- a Ga dangling bond (backed by three N) with added H near the interface of Si3N4 on the polar faces of GaN, 0.6 Å into the GaN from interface 1, the Ga face, (0001), of GaN against Si3N4: r²SCAN (remark: one site in one model; this method missed its lab check) Ga–H interatomic distance, q = 0 1.556 Å, harmonic ν(Ga-H) at charge state 0 1987 cm⁻¹, anharmonic gallium-hydrogen stretching wavenumber, charge 0 1940 cm⁻¹, harmonic Ga-D bond-stretching wavenumber, charge state q = 0 1415 cm⁻¹, anharmonic stretch wavenumber of the Ga-D bond, charge 0 1392 cm⁻¹